- Si3C13 (P2): r²SCAN+rVV10 computed Eg 0.0 eV
- Ca2YC6 (Immm): DFT-r2SCAN ρ_calc 2.97 g/cm³, decomposition energy ΔEd (compound minus competing phases) 83 meV atom⁻¹, cohesive energy of the solid 6.21 eV/atom, N(EF) 0.14 per eV per atom
- FeThTe (F-43m): DFT-r2SCAN mean atomic volume 23 Å3/atom
- BaSe2 (C2/c), temperature: 600, bands: hse06, carriers: electrons, doping: 19: perturbation theory (r²SCAN) high-frequency dielectric constant used as input to AMSET 6.7
- ScCoB4 (Pbam): isotropic Eliashberg theory in PBEsol isotropic Eliashberg Tc 0.3 K
- In4Ge(PF6)4BrF (P1): DFT-r2SCAN ρ_calc 3.35 g/cm³, decomposition energy ΔEd (compound minus competing phases) 55 meV atom⁻¹, cohesive energy of the solid 3.94 eV/atom
- MgIn2SnN4 (Pmn21): DD-RSH-CAM with spin-orbit coupling computed energy by which the lowest direct gap exceeds the band gap with the DD-RSH-CAM functional 0.00 eV
- Ba8Sc3Sb5O24 (Pm-3m), gap: G0W0: the Bethe-Salpeter equation (on r²SCAN's bands, from G0W0's gap) computed lowest dipole-allowed excitonic transition energy (using the G_0W_0 gap) 3.19 eV
- Ti2VO6 (P42/m), double counting: following, bands: r2scan, kelvin: 600, wavelength: 633: r²SCAN+DMFT at 600 K with no U on the anions DMFT reflectance at 633 nm 21 %, α_DMFT(λ = 633 nm) 3.3 per μm, E(α = 5 μm⁻¹) in DMFT (insulator) 2.8 eV, DMFT solar absorptance of an insulating film 200 nm thick 45 %
- Cs4BaP (P4/nmm): DFT-r2SCAN ρ_calc 2.43 g/cm³, decomposition energy ΔEd (compound minus competing phases) 36 meV atom⁻¹, cohesive energy of the solid 1.77 eV/atom, N(EF) 0.43 per eV per atom
- Mg3Pd6Sn (115) (P4/mmm): DFT-PBEsol surface energy σ 1.3 J m⁻²
- CuAuAl2Te4 (I-42m): DFT-HSE06 formation enthalpy -0.4 eV/atom
- ordered Hf0.125Zr0.875O2 (I-4m2): DFT-r2SCAN ρ_calc 6.58 g/cm³, decomposition energy ΔEd (compound minus competing phases) 29 meV atom⁻¹, cohesive energy of the solid 7.54 eV/atom
- ErMn4Fe2Sn6 (Cmm2): DFT-r2SCAN formation enthalpy -0.2 eV/atom
- HfZrNbAl (Amm2): DFT-r2SCAN net magnetization 0.0 μB/atom
- Cs2ZrBi2 (Ibam), temperature: 300: DFT-HSE06 lattice thermal conductivity along the c axis at 300 K (BTE, HSE06) 1.10 W/mK
- K2FeO3 (C2/c): r²SCAN+U maximum local magnetic moment 3.12 μB, μ_0M_s 0.00 T, energy advantage of parallel spin alignment over the best alternative arrangement -61.7 meV per magnetic atom
- DyErNi3P3O (P4/nmm): DFT-r2SCAN (remark: 4f moments left out) net magnetization 0.0 μB/atom
- RaTaNbSe4 (Pbcm), temperature: 300: DFT-r2SCAN κL along c at 300 K (r2SCAN-BTE) 3.22 W/mK
- Ba2BiCdO6 (Fm-3m): r²SCAN+rVV10 formation enthalpy -1.9 eV/atom
- LaLu3Ti4O14 (R32): DFT-PBEsol formation enthalpy -3.4 eV/atom
- Ag2NiO3 (C2/m): r²SCAN+U ρ_calc 7.17 g/cm³, decomposition energy ΔEd (compound minus competing phases) 44 meV atom⁻¹, N(EF) 0.10 per eV per atom
- rubidium tantalate (Fd-3m): DFT-r2SCAN G 95 GPa, Young modulus 233 GPa
- AgAuGa2Te4 (I-4): DFT-HSE06 computed lowest direct bandgap 0.75 eV
- tungsten(IV) telluride (P63/mmc), temperature: 600, bands: hse06, carriers: holes, doping: 19: strained cells' levels (r²SCAN, without spin-orbit coupling) hole deformation potential 3.9 eV
- tetragonal lanthanum orthovanadate (I41/amd), temperature: 300: DFT-r2SCAN κL along c at 300 K (r2SCAN-BTE) 10.08 W/mK
- NaSc3S4 (Cmmm): r²SCAN+rVV10 net magnetization 0.0 μB/atom
- PtSb2Se5 (R-3m): HSEsol mean atomic volume 25 Å3/atom
- ZnTi3N2 (P63/mmc), (20-23) surface: DFT-r2SCAN surface energy σ 2.0 J m⁻²
- Ga5Al7O17 (Cm): DFT-r2SCAN formation enthalpy -2.7 eV/atom
- CoZn (I41/amd): DFT-r2SCAN (remark: the magnetic order is undecided) net magnetization 0.8 μB/atom
- Na7Au9S8 (C2), temperature: 300: Boltzmann equation in PET-MAD, on a structure that the potential relaxed and DFT didn't fractional contribution of the wave-like channel to κph at T = 300 K from the BTE using a machine-learning potential (MLP) 29.00 %, four-phonon scattering fraction for heat-carrying phonons at 300 K (BTE, MLIP) 19.0 %, phonon mean free path at 50% cumulative lattice thermal conductivity at 300 K (BTE, machine-learning potential) 14.6 nm, κL along a at 300 K (MLIP, BTE) 0.60 W/mK, b-axis lattice thermal conductivity at 300 K (machine-learned interatomic potential, phonon BTE) 0.59 W/mK, lattice thermal conductivity κL in the c direction at 300 K from the phonon BTE with a machine learning interatomic potential 0.64 W/mK